## Al2B2N2AsP (space group P3m1), 2 + 2 superlattice
PBE results
m$_h$* (harmonic average over directions): 0.328 m₀

## Th$_2$N$_2$BrCl (space group P4mm, tetragonal), 1 + 1 superlattice
r2SCAN+SOC results
m$_h$* (harmonic average over directions): 1.139 m₀

## Al$_2$AsP (space group P3m1, trigonal), 4 + 4 superlattice
PBE results
m$_h$* (harmonic average over directions): 0.374 m₀

## MgCdZn$_2$Te$_4$ (space group P3m1, trigonal), 1 + 1 superlattice
PBE+U results
m$_h$* (harmonic average over directions): 0.308 m₀

## NaAgCl$_2$ (space group P4/mmm, tetragonal), 1 + 1 superlattice
r2SCAN results
m$_h$* (harmonic average over directions): 0.685 m₀

## ZnCdHg$_2$S$_4$ (space group Pm, monoclinic), 1 + 1 superlattice
PBEsol results
remark: doubtful: the gap is so narrow that the bands may be inverted
m$_h$* (harmonic average over directions): 0.127 m₀

## YNbO$_4$ (space group P2/c, monoclinic)
RPBE results
m$_h$* (harmonic average over directions): 1.775 m₀

## BaSrTi$_2$O$_6$ (space group P4/mmm, tetragonal), 1 + 1 superlattice
PBEsol results
remark: doubtful
m$_h$* (harmonic average over directions): 1.134 m₀

## CdZnS$_2$ (space group P3m1, trigonal)
LDA results
m$_h$* (harmonic average over directions): 0.351 m₀

## Cd$_3$HgSe$_2$Te$_2$ (space group P3m1, trigonal)
r2SCAN results
remark: doubtful: the gap is so narrow that the bands may be inverted
m$_h$* (harmonic average over directions): 0.128 m₀

## Zn4S2TeSe (space group P-4m2), 2 + 2 superlattice
PBEsol results
m$_h$* (harmonic average over directions): 0.307 m₀

## MgCdSi$_2$P$_4$ (space group I-4, tetragonal)
PBEsol results
m$_h$* (harmonic average over directions): 0.335 m₀

## SrCaH$_4$ (space group P4/mmm, tetragonal), 1 + 1 superlattice
PBE results
remark: doubtful: the gap is so narrow that the bands may be inverted
m$_h$* (harmonic average over directions): 0.307 m₀

## MgCdSe$_2$ (space group I-42d, tetragonal)
revPBE results
m$_h$* (harmonic average over directions): 0.387 m₀

## Zn$_2$GeSe$_2$S$_2$ (space group P-42m, tetragonal), 2 + 2 superlattice
LDA results
m$_h$* (harmonic average over directions): 0.344 m₀

## Ba$_2$TiSnO$_6$ (space group P4/mmm, tetragonal)
LDA results
remark: doubtful
m$_h$* (harmonic average over directions): 1.068 m₀

## 2H-GaAs
GLLB-SC results
m$_h$* (harmonic average over directions): 0.130 m₀
observed: GaAs (F-43m): hole mass = 0.45 m_e (valence band mass)

## In$_2$GaAlAs$_4$ (space group Pmm2, orthorhombic)
LDA results
remark: doubtful: the gap is so narrow that the bands may be inverted
m$_h$* (harmonic average over directions): 0.056 m₀

## ferroelectric LiTaO3 (space group R3c)
PBEsol results
remark: doubtful
m$_h$* (harmonic average over directions): 1.820 m₀

## CsKSn$_2$P$_2$ (space group P3m1, trigonal), 2 + 2 superlattice
PBEsol results
m$_h$* (harmonic average over directions): 0.349 m₀

## CsSnP (space group P6$_3$mc, hexagonal)
LAK results
m$_h$* (harmonic average over directions): 0.481 m₀

## Sc2InN3 (space group Immm)
PBE results
remark: doubtful
m$_h$* (harmonic average over directions): 0.588 m₀

## low-cristobalite GaPO$_4$
r2SCAN results
remark: doubtful
m$_h$* (harmonic average over directions): 3.323 m₀

## Hf$_2$GeSiO$_8$ (space group I-4, tetragonal)
PBE results
remark: doubtful
m$_h$* (harmonic average over directions): 1.497 m₀

## ZrSnS$_4$ (space group P3m1, trigonal)
PBE+D3(BJ) results
m$_h$* (harmonic average over directions): 0.808 m₀

## SnGe$_3$S$_2$Te$_2$ (space group Pm, monoclinic)
LDA results
m$_h$* (harmonic average over directions): 0.398 m₀

## YScAlInN$_4$ (space group Cm, monoclinic), 1 + 1 superlattice
PBE results
m$_h$* (harmonic average over directions): 0.642 m₀

## BiScO$_3$ (space group R3m, rhombohedral)
PBEsol results
m$_h$* (harmonic average over directions): 1.633 m₀

## Zn4SeSTe2 (space group P3m1), 1 + 1 superlattice
WC results
remark: doubtful: the gap is so narrow that the bands may be inverted
m$_h$* (harmonic average over directions): 0.177 m₀

## BaSrHfSnO$_6$ (space group F-43m, cubic), 1 + 1 superlattice
LDA results
remark: doubtful
m$_h$* (harmonic average over directions): 1.160 m₀

## NaLiSb$_2$Se$_4$ (space group P2$_1$/m, monoclinic), 2 + 2 superlattice
PBE results
m$_h$* (harmonic average over directions): 0.403 m₀

## AlGaP$_2$ (space group P-4m2, tetragonal), 1 + 1 superlattice
PBE results
m$_h$* (harmonic average over directions): 0.277 m₀